With r²SCAN, we obtain for Sb replacing Si (Sb_Si) in A15 V3Si (1 of 8 replaced) a substitution energy E_sub of 1.04 eV.
Calculations on Sn replacing Al (Sn_Al) in 2H-AlP (1 of 18 replaced) with RPBE+D3 (remark: doubtful: it includes the strain energy of another functional's geometry) yield a substitution energy E_sub of 2.03 eV.
With GGA-PBEsol, we obtain for V substituting for Sn in SnSi2Ge3 (P3m1) (1 in 4) (remark: doubtful: it includes the strain energy of another functional's geometry) a substitution energy E_sub of 1.57 eV.
Calculations on Ge substituting for Ga (site 2 of 5) in Ga5Al3N8 (P3m1) (1 in 15) with r2SCAN+D3(BJ)-ATM (remark: doubtful) yield a substitution energy E_sub of 2.90 eV.
With PET-OMAD-S (machine-learned potential), we obtain for Sb replacing P (Sb_P) (3-fold site) in MoNiP (P-62m) (1 of 9 replaced) a substitution energy E_sub of 2.98 eV.
With PET-MAD-S 1.6 (machine-learned potential), we obtain for In replacing Si (In_Si) in CaF2-type NiSi2 (1 of 16 replaced) a substitution energy E_sub of 0.99 eV.
Calculations on S substituting for N in MoN (P63/mmc) (1 in 16) with GGA-PBEsol yield a substitution energy E_sub of 2.09 eV.
With MACE-MPA-0 (machine-learned potential), we obtain for S substituting for N in rock-salt ScN (Fm-3m) (1 in 16) a substitution energy E_sub of 0.78 eV.
With GGA-PBE, we obtain for Bi replacing Sn (Bi_Sn) in GaSn (I-4m2) (1 of 16 replaced) a substitution energy E_sub of 0.00 eV.
With GGA-PBE, we obtain for As replacing Sb (As_Sb) (next to 3 Ga and 1 In) in InGa2Sb3 (P3m1) (1 of 12 replaced) a substitution energy E_sub of -0.08 eV.
Calculations on F substituting for O in H2CdO2 (P-3m1) (under -1.6% of biaxial strain in the (0001) plane (on the ordered crystal's own axes), 1 in 12) with PBE+D3(BJ) yield a substitution energy E_sub of -0.03 eV.
Calculations on Zn substituting for Ga (site 2 of 4) in CdGa4As4Se (Cm) (1 in 12) with GGA-PBE (remark: doubtful) yield a substitution energy E_sub of 0.69 eV.
With MACE-MPA-0 (machine-learned potential), we obtain for Cl replacing O (Cl_O) (4-fold site) in ordered Hf0.25Zr0.5Ti0.25O2 (Fmm2) (1 of 16 replaced) a substitution energy E_sub of 3.13 eV.
With PET-MAD-S 1.6 (machine-learned potential), we obtain for Sr replacing La (Sr_La) in LaZnSbS (P4/nmm) (1 of 8 replaced) a substitution energy E_sub of 1.22 eV.
With GGA-PBEsol, we obtain for Zn replacing In (Zn_In) in YSc2InN4 (I-4m2) (doped at 1 in 5, biaxially strained by -0.75% in the (001) plane) a substitution energy E_sub of 1.02 eV.
Calculations on Bi replacing Sn (Bi_Sn) (next to 4 Ge) in ordered Sn0.25Si0.25Ge0.5 (P3m1) (1 of 8 replaced) with PET-OMat-S (machine-learned potential) yield a substitution energy E_sub of 0.69 eV.
With SevenNet-0 (machine-learned potential), we obtain for O replacing N (O_N) (site 3 of 4) in Ge2SiN4 (P21/m) (1 of 16 replaced) a substitution energy E_sub of -1.33 eV.
Calculations on a Pd substitutional (Pd_Ag) in fcc Ag (1 of 27 replaced) with SevenNet-0 (machine-learned potential) yield a substitution energy E_sub of -0.22 eV.
Calculations on Ga replacing Ge (Ga_Ge) (site 4 of 8) in Ge4Si3 (Cm) (1 of 24 replaced) with GGA-PBE yield a substitution energy E_sub of 0.36 eV.
With GGA-PBE, we obtain for As replacing Ge (As_Ge) (site 2 of 2) in GeSi6 (Cm) (1 of 6 replaced) (remark: doubtful: it relaxed to a cell whose proportions differ from the given one's by over 8%) a substitution energy E_sub of 0.57 eV.
Calculations on Zn replacing Sr (Zn_Sr) in rock-salt SrTe (Fm-3m) (1 of 16 replaced) with AM05 (remark: doubtful: it includes the strain energy of another functional's geometry) yield a substitution energy E_sub of 3.76 eV.
With MACE-MPA-0 (machine-learned potential), we obtain for Pb replacing Sc (Pb_Sc) (site 2 of 2) in CdSc2S4 (I-4) (1 of 10 replaced) a substitution energy E_sub of 3.74 eV.
Calculations on a Rb substitutional (Rb_Cs) in Cs (P63/mmc) (1 of 36 replaced) with GGA-PBE yield a substitution energy E_sub of 0.00 eV.
With MACE-MPA-0 (machine-learned potential), we obtain for Cs replacing Ba (Cs_Ba) in BaScGeH (P-6m2) (1 of 8 replaced) a substitution energy E_sub of 2.03 eV.